Computed values

gaseous C24H54Ge3O3 (SMILES C[C](C)(C)[Ge]1([C](C)(C)C)[O][Ge]([C](C)(C)C)([C](C)(C)C)[O][Ge]([C](C)(C)C)([C](C)(C)C)[O]1) (from the crystal with space group R-3c, 2 formula units per primitive cell, hypothetical packing copied from the Si analogue) was studied in rev-vdW-DF2, where its dipole moment equals 0.02 D, its average Ge-O bond distance equals 1.807 angstrom and its average Ge-C bond distance equals 2.014 angstrom.